DFT (PBEsol) predicts that the band of the C-C stretch of CH3 bonded to C (the lower in wavenumber of 2 such; 2 modes per cell) at the reacting site after the step O-SiMe3* + [AlMe2(OiPr)]2 → O-Al2Me3(OiPr)2* + SiMe4 (earlier: SiMe3(NMe2) binds at O-H and loses NMe2 as HNMe2) on α-cristobalite SiO2(101) with 4.9 single silanols per nm² (1.6 nm² cell) (remark: not checked against measurements; the product may have lower forms) has an infrared intensity (per cell, field normal to the surface) of 2.4 km/mol.